First-principles data

According to DFT (r2SCAN), a Σ13(320) copper grain boundary has a boundary energy of 0.849 J/m², an excess volume of 0.282 Å and a specific resistance of 0.1208 fΩ m².

At the r²SCAN (VASP, on a learned potential's structure, cutoff ev: 450, mesh ang: 32, semicore: True) level, the second structural variant of the Σ5 (100) twist boundary in molybdenum shows a boundary energy of 2.59 J/m².